Computed values

Formula, System, Theory, Remark, Result
gaseous Fe(hfac)2, hfac: hexafluoroacetylacetonato, PBE0-D3(BJ), -, "electric dipole moment 0.00 D; E(HOMO) -7.27 eV; calculated HOMO-LUMO separation 4.06 eV; zero-point vibrational energy 354.3 kJ/mol; molar entropy under standard conditions of pressure, 298 K 727 J/(mol K); harmonic wavenumber of the strongest infrared band 1242 cm-1"
amorphous TiO2 with 4.1 OH per nm², "reaction [C4H10O3P]H* + Hf(NMe2)4 → [C4H10O3P]Hf(NMe2)3* + HNMe2 (Hf(NMe2)4 = tetrakis(dimethylamido)hafnium) at a full inhibitor layer of butylphosphonic acid (bound by BuPO3H2 + OH* → PC4H10O3* + H2O; 3.4 per nm²), less one molecule per cell,, 1.46 nm² cell, gas at 10 Pa", transition-state theory on HSE06-D3(BJ)//r2SCAN+rVV10, not checked against measurements; an upper limit; one patch of a glass that a learned potential made; the reference layer relaxed to a lower form; with estimated vibrations, E_A (Arrhenius) for volatile product desorption at 250 °C 0.48 eV; log10 of the rate coefficient for desorption of the gaseous product in s⁻¹ at 250 °C 13.0; log10 of the reactive sticking coefficient at 250 °C 0.0